First-principles data

## interface between Ga and F-terminated diamond(111)
r2SCAN with HSE06 band edges results
remark: this method failed its lab check
φ$_{Bn}$: 0.78 eV
φ$_{Bp}$: 4.52 eV

## amorphous La0.9Ti0.1O1.55 on GaN
r2SCAN with hybrid band edges results
remark: a learned potential made the glass; this method failed a lab check: barrier for electrons
conduction band lineup (La$_{0.9}$Ti$_{0.1}$O$_{1.55}$ measured from GaN): 1.851 eV

## Zr5Si3 on Si(001), with segregated Sb
r2SCAN with HSE06 band edges results
remark: this method failed its lab check
φ$_{Bn}$: 0.27 eV
φ$_{Bp}$: 0.85 eV

## Ir(111)–NaCl(001) (rock salt structure) interface
r2SCAN+rVV10 with HSE06 band edges results
φ$_{Bn}$: 3.56 eV